Computed values

Task: estimate the PBEsol on r2SCAN geometries result for the coherent twin boundary on (111) in Si in Fd-3m (with 10×10²⁰ free holes per cm³) (remark: not checked against measurements).
Answer: fault energy per unit area 4.2 mJ/m²

Task: estimate the GGA-PBEsol result for trisilicon tetranitride in P63/m, hexagonal (β-Si3N4 structure, uniaxial tensile stress along [0001]).
Answer: Cauchy stress at 23.8% tensile strain 51.6 GPa, Cauchy stress at 24.4% tensile strain 51.0 GPa and Cauchy stress at 25% tensile strain 49.5 GPa

Task: estimate the r2SCAN ΔSCF on HSE06 geometries result for a Si atom (bonded to 3 C at 2.00 to 2.02 Å; 0.0 Å from the defect's centre; 0.5 Å into the 4H-SiC from the interface at the Si face (0001) of 4H-SiC) at a Si dangling bond (backed by three C) (charge -1; 0.5 Å into the 4H-SiC from the interface at the Si face (0001) of 4H-SiC) in a stack of nitrided SiO2 film on the polar 4H-SiC surfaces (remark: atoms' shifts narrowly missed their lab check; one small model of the interface; the frozen core made Si's shifts 12% too large in test molecules).
Answer: ΔE_B(Si 2p) relative to the mean E_B inside the 4H-SiC without the defect -2.12 eV

Q: What does r2SCAN+rVV10 give for the reaction H2Se(g) → SeH* + H* (dissociative adsorption) at two bonded surface atoms (bare Ge and bare Ge) on otherwise H-passivated Ge(110) surface (periodic surface cell, 1.36 nm²)?
A: The R(Se-Ge) in the transition-state geometry, new bond is 2.57 Å, the R(H-Ge) in the transition-state geometry, new bond is 2.01 Å, the transition-state interatomic distance of the Se–H bond broken in the reaction is 1.68 Å and the lower bound on ν_imag at the transition state is 460 1/cm.

Task: estimate the ωB97M-V/SMD//B3LYP-D4 result for the reaction HF + SiH(OH)2(SiH3) → SiF(OH)2(SiH3) + H2 in aqueous solution (non-ionized species at 1 mol·L⁻¹ in pure water, solvent not modeled explicitly) (remark: checked against only a few measurements; the continuum hydrates HF too weakly).
Answer: free energy of reaction ΔG_r (T = 25 °C) -126.9 kJ mol⁻¹ and reaction electronic energy -123.4 kJ mol⁻¹

Q: What does TASK give for an O vacancy with added NH near the interface of amorphous SiO2 on amorphous InGaZnO4 (5.6 Å into the a-SiO2 from interface 1) (remark: one site in one model; shallow levels aren't counted)?
A: The stable charge state q at E_F = E_V (amorphous InGaZnO4) is 1 e and the equilibrium defect charge in the n-type limit, E_F = E_C of amorphous InGaZnO4 is 0.00 e.

Q: What does HSE06 on r2SCAN geometries give for the F-43m phase of GaAs with Cd-for-Ga substitution at 6.25% of the Ga positions (doping level 1.4×10²¹ cm⁻³) (neutral dopants arranged periodically, fixed undoped r2SCAN cell, without spin-orbit interaction) (remark: not checked against measurements)?
A: The doped-to-undoped band velocity ratio at the Fermi surface, corrected for supercell band folding is 0.97, the spectral weight retained by the unfolded band at E_F is 78 %, the Cd band character at E_F is 5.4 % and the contribution of the replaced host atom to the band at the Fermi surface before doping is 1.8 %.

Task: estimate the r2SCAN+rVV10//rev-vdW-DF2 result for the reaction PF2* → PF* + F* on Ru/Si-terminated CsCl-type RuSi(110) (remark: the same calculation in rev-vdW-DF2 missed its lab check).
Answer: activation energy from the adsorbed reactant 0.92 eV

Q: What does r2SCAN-D4//ωB97X-D3(BJ) give for the gas-phase dissociative electron attachment e⁻ + CoCp(CO)(NH3) → CoCp(NH3)⁻ (as loosely held pieces) + CO (remark: not checked against measurements; a ground state's spin is unsure; a structure keeps a stray imaginary mode)?
A: The reaction threshold energy from thermochemistry at 0 K is 2.04 eV.

Q: What does r2SCAN-D4//ωB97X-D3(BJ) give for the gas-phase dissociative electron attachment e⁻ + MoF4Cl2 → MoF3Cl2⁻ + F (remark: not checked against measurements)?
A: The reaction threshold energy from thermochemistry at 0 K is 0.39 eV.

Task: estimate the HSE06 result for Mg on Si's site in free-standing monolayer MoSi2N4 (remark: such sites, shapes and spins missed their lab check).
Answer: μ_spin, net, at charge -2 0.0 μB, nearest-neighbor Mg–N distance in charge state -2 1.95 Å and Mg Bader charge, charge state -2 1.69 e

Task: estimate the r²SCAN result for a Ga atom (neighbours O at 1.83, 1.86 and 1.88 Å; nearest metal Ga at 3.12 Å; 1.86 Å from the defect) with the most spin in its sphere at an O vacancy (charge +1; the missing O was bonded to 3 Ga; nearest metals Ga at 1.9 Å, Ga at 2.1 Å, Ga at 2.4 Å, Ga at 2.8 Å and Zn at 3.1 Å) in non-crystalline Ga-Zn oxide of metal composition Ga:Zn = 2:1 (remark: a learned potential made the glass; this form is never the stable one in HSE06).
Answer: s-projected atomic spin population (PAW sphere) 0.092 electrons, p component of the local spin magnetization in the PAW sphere 0.091 electrons and spin-up minus spin-down d occupation in the atom's PAW sphere 0.009 electrons

Q: What does r2SCAN+rVV10 give for Ca/Zr co-substituted wurtzite GaN with cation-site fractions of 8.33% Ca and 8.33% Zr (zero stress, one Ga40Ca4Zr4N48 SQS supercell, coherent switching path through the planar layered-hexagonal structure)?
A: The average anion displacement during polarization switching, measured against the cations is 1.234 Å and the average dynamical charge per anion along the switching path is -3.00 e.

Q: What does HSE06-D3(BJ)//r2SCAN+rVV10 give for the reaction O-H* + Hf(MeCp)2Me2 → O-Hf(MeCp)2Me* + CH4 (Hf(MeCp)2Me2 = dimethylbis(methylcyclopentadienyl)hafnium) on OH-terminated amorphous Al2O3 (7.2 OH nm⁻²) (simulation cell cross-section 2.22 nm²) (remark: r2SCAN+rVV10 missed its lab check on barriers; includes a surface proton's move; one patch of a glass that a learned potential made; the slab has a lower form)?
A: The barrier height measured from the adsorbed state is 0.40 eV.

Task: estimate the r²SCAN result for Ta2Te3 in C2/m, monoclinic (structure optimized with r2SCAN, axes chosen so that a > c > b) (remark: without dispersion, so weakly bound layers or chains may lie too far apart).
Answer: constant-mean-free-path ρλ (harmonic mean over the three principal axes) 57.3 ×10⁻¹⁶ Ω m²

Q: What does r2SCAN + transition-state theory with r2SCAN vibrations give for HfAl in Cmcm (stoichiometric crystal) (remark: this method missed its lab check on diffusion in compounds; a lower path may exist)?
A: The activation energy for net-transport (non-tracer) diffusion of whole formula units along the b axis at 300 °C is 5.26 eV, the log10 of the mass-transport (not tracer) diffusion coefficient of whole formula units in cm²/s at 100 °C along the b axis is -70.7, the log10 of the mass-transport (not tracer) diffusion coefficient of whole formula units in cm²/s at 300 °C along the b axis is -45.9, the log10 of the mass-transport (not tracer) diffusion coefficient of whole formula units in cm²/s at 400 °C along the b axis is -39.0, the D_0 for net transport of whole formula units (not tracer), ∥ b is 3 cm²/s and the b-axis activation volume for net diffusive transport of whole formula units (not tracer diffusion) is 0.94 atomic volumes.